crystal; space group; system; theory; remark; result
diamond cubic Si; Fd-3m; Ga on Si's site next to interstitial C, charge 0, spin 1/2, about C2v symmetry, nucleus: Si with 4 Si at 2.34 to 2.36 Å, 5.25 Å from the atom with the most spin, mean of 4 alike; HSE06; -; "∫(ρ↑ − ρ↓) dV over the atom's Voronoi cell 0.012 electrons; s-orbital spin population in the atom's PAW sphere 0.001 electrons; local p-channel spin population (PAW-sphere projection) 0.004 electrons"
fcc gold; -; substitutional Pt (PtAu); PBEsol; this method missed its lab check; "ΔEf at a hydrostatic volume change ΔV/V0 = -1.5% -37 meV; ΔEf at a hydrostatic volume change ΔV/V0 = +1.5% 37 meV; E_f(ε) − E_f(0) for biaxial strain ε = -2% in the (111) plane -26 meV; E_f(ε) − E_f(0) for biaxial strain ε = +2% in the (111) plane 41 meV; strain-induced shift in formation energy, uniaxial stress along [100], ε = -1% 1 meV; strain-induced shift in formation energy, uniaxial stress along [100], ε = +1% 3 meV"
a free-standing (001) film of 6 cation layers cut from polar orthorhombic (Pca21) HfO2; -; polar axis c, with 3 H2O taken up on each face and 1 × (H⁺ taken off on the positive face and H⁺ added on the negative face) per 26 Å² cell; r²SCAN+rVV10; "not checked against measurements; the lowest empty level may be a vacuum state; some molecules are loosely bound and turn easily; sensitive to the arrangement of H; the k-mesh can miss a band edge"; "electron affinity E_vac − EC on the side with positive bound polarization charge 1.62 eV; E_vac − E_CBM at the negative polar face 0.49 eV; calculated E_gap (counting any surface states) 4.8 eV"
InGaZnO4 in the amorphous phase; -; "Ga atom (neighbours O at 1.91, 1.93, 2.05, 2.07 and 2.13 Å; H at 1.62 Å; nearest metal In at 2.97 Å; 1.62 Å from the defect) at an O vacancy holding one H (charge -1; as H on metal; the missing O was bonded to 3 In and 1 Ga; nearest metals In at 1.6 Å, In at 1.8 Å, In at 2.2 Å, Zn at 3.5 Å and Ga at 3.6 Å)"; HSE06 ΔSCF on r²SCAN geometries; "not checked against measurements; a learned potential made the glass; metals trap two of the electrons, and in HSE06 such forms are almost never as stable as charge +1; without the cell's charged background, about 0.2 eV higher per unit of positive charge"; core-electron binding energy shift ΔCEBE of Ga 2p from the Ga mean in the defect-free film -0.43 eV